DFT results

compound, symmetry, case, functional, remark, result, lab value
MgZnY4Sc2N2, "I4/mmm, #139", -, vdW-DF-C09, -, N(E) within ~0.4 eV of E_F 0.697 states/eV per atom, -
ordered PdSe0.75S1.25, "P3m1, #156", -, DFT (LDA), -, N(E) within ~0.4 eV of E_F 0.369 states/eV per atom, -
TiMo3CN3, Pm-3m, -, hybrid DFT (HSE06), -, calculated band-gap energy 0.00 eV, -
V2Ni, "Fmmm, #69", -, PET-OMat-S (machine-learned potential), -, minimum optical phonon frequency ω_min at the Γ point (imaginary modes negative) 130.4 1/cm, -
Sc4Te3, "R-3m, #166", -, vdW-DF2, -, formation energy -0.80 eV per atom, -
VMoSe3Te, "P3m1, #156", -, optB88-vdW, doubtful: it includes the strain energy of another functional's geometry, formation energy -0.57 eV per atom, -
MgVGe, "P4/nmm, #129", pressurized to 6 GPa, WC, -, N(E) within ~0.2 eV of E_F 0.509 states/eV per atom, -
KAlSiO4, "I-4, #82", +1.2% biaxial strain parallel to (110), DFT (PBEsol), -, strain energy 1.402 meV atom⁻¹; average in-plane stress (tensile positive) 1.212 GPa, -
Co3NiSi8, "Pm-3m, #221", +3% biaxial strain parallel to (110), HISS, -, calculated band-gap energy 0.00 eV, -
BaCuSn, P63/mmc, -, MACE-MPA-0 (machine-learned potential), -, cell volume per atom 30.5 Å³/atom, -
Ga2Te5, I4/m, -1.2% uniaxial strain along [001], DFT (r2SCAN), without LO-TO splitting, maximum zone-center phonon frequency (no LO-TO splitting) 235 1/cm, -
ZrNbWPd, Immm, -, hybrid DFT (HSE06), -, minimum optical phonon frequency ω_min at the Γ point (imaginary modes negative) 54.50 1/cm, -
cubic perovskite BaNbO3, "Pm-3m, #221", -, DFT (r2SCAN), -, unit-cell parameter a 4.099 angstrom; density ρ 6.707 g/cm³; average nearest-neighbor distance 2.219 angstrom; average distance d_avg from Nb to the 6 nearest atoms 2.050 angstrom, "a = 4.085 Å (perovskite, first of two samples, powder diffraction)"
VW2NbC4, Cmmm, -, r²SCAN+SOC, doubtful: it includes the strain energy of another functional's geometry, formation energy -0.21 eV per atom, -
InSb2Se, "P-1, #2", -, MVS, -, CBM effective mass 0.27 m_0, -
PbAgO2, "P4/mmm, #123", -, DFT (r2SCAN), -, Debye characteristic temperature from elastic data 277.0 K, -